Calculated properties

DyPaO$_{4}$ (space group R$\bar{3}$m, rhombohedral); r2SCAN; density 9.76 g cm⁻³; energy above the convex hull of competing phases 7 meV atom⁻¹